DFT results

Rb2CaCd2S4 [C2/m] by r2SCAN+rVV10 -> average Bader charge of Rb 0.82 e, average Bader charge of Ca 1.52 e, average Bader charge of Cd 0.81 e, average Bader charge of S -1.19 e
Fr2PdP [Amm2, No. 38] by r2SCAN+rVV10 -> average Bader charge of Fr 0.69 e, average Bader charge of Pd -0.50 e, average Bader charge of P -0.88 e
FeIn2PuO8 [Cmmm, No. 65] by r2SCAN+U -> average Bader charge of Fe 1.96 e, average Bader charge of In 2.02 e, average Bader charge of Pu 2.79 e, average Bader charge of O -1.10 e
Y11Pt4Al9 [Cmmm] by r2SCAN meta-GGA -> average Bader charge of Y 1.51 e, average Bader charge of Pt -2.34 e, average Bader charge of Al -0.81 e